{"formula": "Zn2SnO4 (P4122) with Ta on 25% of the Sn sites (3.1×10²¹ cm⁻³)", "case": "periodic array of neutral dopants, at the undoped r2SCAN lattice, no spin-orbit coupling", "xc": "TASK on r²SCAN geometries", "remark": "not checked against measurements; dopant states pin the Fermi level, so the carrier count is an estimate", "mean energy of the lowest Ta d level in the conduction band (above the valence band edge) [eV]": 4.67, "bottom of the lowest Ta d level in the conduction band (above the valence band edge) [eV]": 4.31, "top of the lowest Ta d level in the conduction band (above the valence band edge) [eV]": 4.82, "filling of the lowest Ta d level in the conduction band [%]": 19, "share on Ta of the lowest Ta d level in the conduction band [%]": 61}